gaseous ZnEt(NEtMe), name: ethyl(ethylmethylamido)zinc; B2GP-PLYP-D3(BJ)//ωB97X-D3(BJ) (remark: not checked against measurements); vertical ionization energy 7.41 eV; adiabatic ionization energy 7.19 eV
gaseous Ta(iPr)Cl4, name: tetrachloro(isopropyl)tantalum; PBE0-D3(BJ)//ωB97X-D3(BJ) (remark: not checked against measurements); vertical ionization energy 9.75 eV; adiabatic ionization energy 8.27 eV; vertical electron affinity 1.83 eV; adiabatic electron affinity 2.07 eV; anion vertical detachment energy 2.36 eV
gaseous HfCpMe, name: (cyclopentadienyl)(methyl)hafnium; ωB97M-V//ωB97X-D3(BJ) (remark: not checked against measurements; spin-contaminated); vertical ionization energy 6.44 eV; adiabatic ionization energy 6.09 eV; vertical electron affinity 0.31 eV; adiabatic electron affinity 0.34 eV; anion vertical detachment energy 0.36 eV
gaseous SnMe3(SiMe3), name: trimethyl(trimethylsilyl)tin; B2GP-PLYP-D3(BJ)//ωB97X-D3(BJ) (remark: not checked against measurements); vertical ionization energy 8.35 eV; adiabatic ionization energy 7.54 eV
gaseous Te(vinyl)2, name: divinyltellurium; ωB97M-V//ωB97X-D3(BJ) (remark: not checked against measurements); vertical ionization energy 7.76 eV; adiabatic ionization energy 7.61 eV
gaseous PH(NH2), name: amidohydridophosphorus; CCSD(T)//ωB97X-D3(BJ) (remark: not checked against measurements; a structure keeps a stray imaginary mode); vertical ionization energy 7.39 eV; adiabatic ionization energy 7.34 eV; adiabatic electron affinity 0.58 eV
gaseous ZrOI, name: iodooxozirconium; PBE0-D3(BJ)//ωB97X-D3(BJ) (remark: not checked against measurements); vertical ionization energy 7.12 eV; adiabatic ionization energy 7.07 eV; adiabatic electron affinity 1.56 eV
gaseous HfCp(NH2)2, name: diamido(cyclopentadienyl)hafnium; ωB97M-V//ωB97X-D3(BJ) (remark: not checked against measurements); vertical ionization energy 5.75 eV; adiabatic ionization energy 5.47 eV
gaseous PH2(NEt2), name: (diethylamino)phosphine; B2GP-PLYP-D3(BJ)//ωB97X-D3(BJ) (remark: not checked against measurements); vertical ionization energy 8.45 eV; adiabatic ionization energy 7.54 eV
gaseous Zr(NMe2)3, name: tris(dimethylamido)zirconium; ωB97M-V//ωB97X-D3(BJ) (remark: not checked against measurements); vertical ionization energy 5.27 eV; adiabatic ionization energy 5.17 eV
gaseous Zn(O2CH), name: (formato)zinc; PBE0-D3(BJ)//ωB97X-D3(BJ) (remark: not checked against measurements); vertical ionization energy 8.51 eV; adiabatic ionization energy 8.33 eV; vertical electron affinity 1.39 eV; adiabatic electron affinity (the anion is rearranged) 1.90 eV; anion vertical detachment energy (the anion is rearranged) 2.53 eV
gaseous InH(NMe2), name: (dimethylamido)hydridoindium; CCSD(T)//ωB97X-D3(BJ) (remark: not checked against measurements); vertical ionization energy 7.54 eV; adiabatic ionization energy 6.48 eV; vertical electron affinity 1.18 eV; adiabatic electron affinity 1.69 eV; anion vertical detachment energy 1.96 eV